Calculated properties

With revTPSS, we obtain for orthorhombic YS2 in Immm, #71 a mean atomic volume of 22.5 A^3/atom. With PBEsol, we obtain for tetragonal ordered Ta0.5Nb0.5Al3 in P4/mmm, #123 (superlattice with a 1 + 1 repeat) a mean atomic volume of 15.6 A^3/atom. Calculations on YCu3AsP in P3m1 (1 + 1 superlattice) with LDA yield a mean atomic volume of 14.7 A^3/atom. With PBEsol, we obtain for Mn3Fe3Ge2 in Pmmn (2 + 2 superlattice) (remark: doubtful) a mean atomic volume of 11.3 A^3/atom. Calculations on orthorhombic Pt2FeCr in Pmm2, #25 with PBEsol (remark: not the ground state; doubtful) yield a mean atomic volume of 13.2 A^3/atom. With HSE06, we obtain for cubic Nb6GeSb in Pm-3, #200 (superlattice with a 1 + 1 repeat) a mean atomic volume of 17.6 A^3/atom. With HSE06, we obtain for monoclinic ZnSiSbAs in C2, #5 (superlattice with a 3 + 3 repeat) a mean atomic volume of 24.5 A^3/atom. Calculations on rhombohedral IrCoVSi3 in R3m, #160 (superlattice with a 1 + 1 repeat) with SevenNet-0 (machine-learned potential) (remark: doubtful: it relaxed to a cell whose proportions differ from the given one's by over 8%) yield a mean atomic volume of 14.4 A^3/atom.